DFT results

With r²SCAN, we obtain for triclinic calcium magnesium disilicate (P1) a computed VBM–CBM gap of 5.40 eV.

Calculations on a (001) slab of orthorhombic LaCrSe₃ (Pnma) with r2SCAN+rVV10 yield a surface formation energy of 0.89 J m⁻².

Calculations on hexagonal YPt₂Sn (P6₃/mmc) with GGA-PBEsol yield a formation energy of -1.02 eV atom⁻¹.

With GGA-PBEsol, we obtain for AlP/SiGe₃ (ε = −0.5%, cation-first stacking, P–Zn pairs) an abs(ε_barrier) of 2.13 %.